First-principles data

Bis(ethylcyclopentadienyl)ruthenium adsorbed on a full inhibitor layer of (dimethylamino)trimethylsilane (bound by SiMe3(NMe2) → SiC3H9* + C2H6N*; 1.2 per nm²), less one molecule per cell, on O-precovered W(110) (θ = 0.5 ML, threefold hollows, 2×1 structure) (1.70 nm² cell) was studied in rev-vdW-DF2//r2SCAN+rVV10 (remark: not checked against measurements), where its molecular adsorption energy, E(surface + molecule) − E(surface) − E(molecule) equals -1.01 eV.